Relaxed structures from a DFT study of interstitial H in amorphous InGaZnO4 of low density (5.53 g/cm³)

They can include metastable forms and reference structures, such as a clean host or a free molecule. Learned potentials proposed many of the starting structures, and made any amorphous part.

A periodic cell (Ga24HIn24O96Zn24, charge +1), relaxed in r2SCAN:
169
Lattice="13.157 0 0 0 13.157 0 0 0 13.157" pbc="T T T"
O 10.494 9.807 0.102
Zn 3.614 12.921 0.294
O 8.892 4.807 0.41
In 4.93 8.477 0.391
Zn 5.087 2.899 0.557
Ga 9.568 13.09 0.609
O 6.514 1.645 0.717
O 3.472 1.666 0.655
O 2.603 4.867 0.65
In 2.256 10.188 0.763
In 8.017 3.023 0.931
O 10.831 6.903 0.899
Zn 9.462 8.319 0.963
Ga 12.065 10.204 1.037
In 6.334 11.563 0.953
In 6.928 6.159 1.164
O 12.551 11.956 1.314
O 3.242 8.519 1.493
O 4.174 11.507 1.505
O 0.731 6.501 1.597
O 5.955 4.322 1.718
In 10.616 4.748 1.684
Ga 0.12 2.404 1.765
O 11.564 2.834 1.993
O 5.965 7.834 2.212
Zn 12.284 7.272 2.295
O 9.857 0.118 2.351
Zn 2.775 2.018 2.425
Ga 1.952 5.399 2.425
O 1.089 0.992 2.478
O 1.37 3.563 2.573
O 11.879 9.192 2.596
O 8.213 6.204 2.74
O 9.012 8.948 2.747
O 1.48 10.558 2.671
O 9.053 3.399 2.81
O 7.093 11.805 2.812
Zn 10.304 1.852 3.096
O 3.641 5.926 3.127
In 0.444 12.297 3.108
Ga 4.944 4.624 3.268
O 11.546 5.673 3.315
In 4.122 8.089 3.355
Zn 3.76 11.935 3.381
O 4 3.077 3.5
Zn 8.931 12.178 3.621
O 4.762 0.436 3.77
In 7.535 7.945 3.773
Ga 10.466 9.424 3.788
O 2.188 8.102 4.232
O 3.863 10.149 4.219
Ga 6.399 12.844 4.169
In 8.235 4.829 4.258
Ga 2.002 9.976 4.368
O 1.199 5.353 4.494
O 12.057 12.107 4.45
O 2.139 12.339 4.521
H 11.434 12.862 4.467
Zn 1.593 3.335 4.613
O 7.993 0.41 4.743
O 6.064 4.94 4.719
Ga 12.44 4.995 4.744
O 9.645 10.79 4.705
O 10.766 1.287 4.917
Ga 4.399 1.896 4.879
O 5.738 8.251 4.926
O 12.893 3.223 5.191
O 11.089 8.434 5.231
O 8.321 6.726 5.37
Ga 2.05 6.752 5.441
O 2.62 1.956 5.468
O 5.99 11.707 5.548
Zn 5.156 10.018 5.677
O 0.755 10.235 5.66
Zn 5.554 6.557 5.811
Zn 12.85 8.698 5.803
Ga 2.013 0.291 5.949
O 8.387 3.639 5.931
In 9.053 1.705 6.032
Ga 12.162 1.78 6.051
O 5.644 2.082 6.109
O 11.625 5.637 6.243
Zn 12.777 11.679 6.223
O 3.634 6.343 6.258
In 10.037 7.059 6.472
Zn 9.906 10.546 6.545
O 0.239 0.432 6.561
O 0.79 7.394 6.587
In 6.472 3.786 6.799
Zn 6.983 12.463 6.917
O 11.073 2.04 7.515
O 8.146 0.786 7.629
O 5.981 5.74 7.591
O 9.592 8.879 7.626
O 4.529 10.299 7.56
O 11.646 10.815 7.557
O 2.79 13.02 7.594
O 8.332 11.207 7.731
In 13.046 5.998 7.814
O 6.845 8.412 8.013
O 9.027 6.025 8.17
Ga 4.22 12.003 8.246
In 3.678 5.993 8.296
O 5.773 12.967 8.418
Ga 7.327 6.642 8.496
O 11.56 7.293 8.538
Ga 8.184 9.607 8.616
O 0.664 2.639 8.704
O 6.764 3.101 8.731
O 1.669 5.614 8.653
Ga 5.226 9.081 8.735
Zn 11.227 9.145 8.731
Zn 9.066 12.667 8.767
Ga 11.975 2.881 8.861
In 1.501 0.803 9.03
Ga 6.832 1.272 9.011
O 11.803 4.691 9.022
Zn 12.214 11.646 9.227
Ga 10.501 5.954 9.269
O 4.007 7.836 9.339
O 3.878 4.249 9.353
Zn 1.887 3.967 9.602
O 0.594 12.387 9.949
O 10.525 12.357 9.884
O 3.686 11.775 10.036
O 6.122 9.852 10.124
O 8.206 0.645 10.278
O 7.166 6.807 10.32
In 5.537 3.625 10.399
O 8.872 9.644 10.368
O 11.833 9.899 10.446
O 1.486 9.317 10.473
O 5.724 1.52 10.622
O 11.518 2.347 10.573
O 2.65 1.462 10.662
Zn 4.219 0.375 10.759
Ga 2.947 8.252 10.835
Zn 1.923 11.26 10.815
O 10.073 6.102 11.03
In 10.161 0.966 11.1
O 1.11 4.088 11.429
In 7.344 8.669 11.425
Ga 13.103 8.956 11.421
Zn 5.003 10.827 11.363
In 10.201 10.876 11.499
In 8.182 5.546 11.679
O 2.697 6.661 11.721
O 12.782 7.155 11.653
O 7.064 3.875 11.783
Zn 12.518 3.233 11.922
O 3.693 9.469 12.049
In 7.073 0.71 12.084
O 4.256 3.779 12.134
In 2.351 2.683 12.342
O 5.279 12.539 12.329
Ga 11.285 6.353 12.374
O 10.867 12.673 12.493
Ga 3.882 5.532 12.643
In 0.951 5.842 12.735
O 1.97 12.012 12.726
O 9.135 1.598 12.9
O 5.378 6.538 12.865
O 8.088 7.422 12.945
O 6.348 9.83 12.914
O 12.047 4.765 13.005
O 8.096 12.187 13.034
O 0.388 1.873 13.093
O 0.313 9.573 13.129
Zn 0.282 13.023 13.148

A periodic cell (Ga24HIn24O96Zn24, charge +1), relaxed in HSE06:
169
Lattice="13.157 0 0 0 13.157 0 0 0 13.157" pbc="T T T"
O 10.49 9.799 0.093
Zn 0.387 13.055 0.082
Zn 3.636 12.928 0.311
O 8.959 4.785 0.375
In 4.9 8.492 0.396
O 3.472 1.68 0.644
Zn 5.088 2.922 0.55
O 2.599 4.871 0.642
Ga 9.516 13.083 0.615
O 6.529 1.693 0.688
In 2.231 10.19 0.77
In 8.037 3.043 0.887
O 10.829 6.888 0.886
Zn 9.463 8.305 0.962
Ga 12.051 10.216 1.028
In 6.316 11.544 0.982
In 6.871 6.181 1.148
O 12.563 11.959 1.312
O 3.237 8.558 1.513
O 4.194 11.528 1.53
O 0.736 6.491 1.589
O 5.923 4.356 1.7
In 10.633 4.734 1.676
Ga 0.129 2.416 1.76
O 11.578 2.836 1.999
O 5.935 7.842 2.208
O 9.844 0.12 2.345
Zn 12.281 7.264 2.273
O 1.092 0.966 2.408
Zn 2.775 2.03 2.415
Ga 1.954 5.395 2.416
O 1.377 3.558 2.588
O 11.861 9.191 2.577
O 8.15 6.178 2.713
O 1.484 10.578 2.675
O 9.044 3.404 2.784
O 9.001 8.909 2.758
O 7.093 11.798 2.826
Zn 10.294 1.855 3.083
O 3.628 5.924 3.132
In 0.44 12.302 3.117
Ga 4.934 4.626 3.26
O 11.549 5.66 3.303
In 4.114 8.092 3.359
Zn 3.756 11.939 3.405
O 4.028 3.059 3.483
Zn 8.935 12.179 3.629
O 4.779 0.418 3.836
In 7.516 7.912 3.756
Ga 10.456 9.399 3.779
In 8.207 4.807 4.227
O 2.197 8.099 4.244
O 3.852 10.147 4.238
Ga 6.411 12.815 4.196
Ga 1.998 9.968 4.359
O 1.189 5.359 4.508
O 12.062 12.169 4.452
O 2.125 12.366 4.52
H 11.447 12.926 4.475
Zn 1.581 3.355 4.64
O 6.058 4.937 4.701
Ga 12.431 5.003 4.744
O 9.679 10.786 4.691
O 7.993 0.403 4.762
O 10.752 1.316 4.922
Ga 4.408 1.91 4.887
O 5.735 8.231 4.914
O 12.88 3.237 5.204
O 11.085 8.421 5.224
O 8.338 6.702 5.326
O 2.623 1.968 5.453
Ga 2.047 6.751 5.451
O 0.739 10.238 5.626
O 6.043 11.661 5.565
Zn 5.155 10.002 5.684
Zn 5.541 6.535 5.803
Zn 12.85 8.694 5.796
Ga 2.012 0.313 5.949
O 8.37 3.624 5.903
In 9.041 1.701 6.034
Ga 12.153 1.79 6.056
O 5.609 2.132 6.146
O 11.624 5.661 6.239
Zn 12.784 11.691 6.21
O 3.628 6.349 6.273
In 10.022 7.048 6.444
O 0.24 0.447 6.546
Zn 9.919 10.53 6.534
O 0.786 7.395 6.59
In 6.493 3.793 6.822
Zn 6.995 12.438 6.95
O 11.077 2.034 7.522
O 11.666 10.808 7.546
O 8.153 0.786 7.636
O 6.005 5.742 7.587
O 9.617 8.859 7.619
O 4.536 10.298 7.575
O 2.798 13.034 7.589
O 8.365 11.193 7.745
In 13.04 5.999 7.808
O 6.859 8.423 8.041
O 9.04 6.045 8.161
Ga 4.22 12.005 8.245
In 3.669 5.995 8.298
O 5.771 12.973 8.424
Ga 7.337 6.646 8.504
O 1.67 5.564 8.582
O 11.597 7.283 8.583
Ga 8.224 9.588 8.615
O 0.656 2.607 8.733
O 6.779 3.103 8.746
Ga 5.228 9.08 8.749
Zn 11.277 9.136 8.697
Zn 9.066 12.666 8.782
Ga 11.97 2.865 8.872
In 1.523 0.796 9.038
Ga 6.844 1.276 9.017
O 11.796 4.675 8.992
Zn 12.214 11.646 9.228
Ga 10.511 5.948 9.259
O 3.995 7.835 9.332
O 3.9 4.278 9.366
Zn 1.894 3.957 9.587
O 0.618 12.372 9.909
O 10.534 12.355 9.887
O 3.686 11.783 10.029
O 6.081 9.825 10.165
O 8.204 0.635 10.292
O 7.198 6.818 10.323
In 5.551 3.632 10.402
O 8.842 9.654 10.384
O 11.838 9.887 10.441
O 1.483 9.31 10.478
O 5.74 1.534 10.625
O 11.494 2.34 10.582
Zn 4.237 0.38 10.749
O 2.662 1.462 10.66
Ga 2.943 8.251 10.834
Zn 1.926 11.257 10.809
O 10.091 6.081 11.022
In 10.156 0.947 11.115
O 1.127 4.085 11.422
In 7.323 8.671 11.435
Ga 13.103 8.95 11.425
Zn 4.98 10.831 11.382
In 10.215 10.847 11.481
In 8.206 5.567 11.688
O 2.68 6.661 11.713
O 12.787 7.156 11.678
O 7.045 3.941 11.795
Zn 12.533 3.227 11.907
In 7.056 0.7 12.09
O 4.25 3.792 12.122
O 3.671 9.465 12.057
In 2.367 2.687 12.326
O 5.263 12.547 12.324
Ga 11.292 6.334 12.37
O 10.774 12.627 12.492
Ga 3.867 5.536 12.625
In 0.95 5.832 12.732
O 1.999 12.001 12.741
O 9.13 1.59 12.893
O 5.338 6.569 12.861
O 8.065 7.414 12.946
O 6.333 9.821 12.939
O 12.075 4.762 12.999
O 0.411 1.896 13.094
O 0.303 9.59 13.124
O 8.023 12.211 13.079
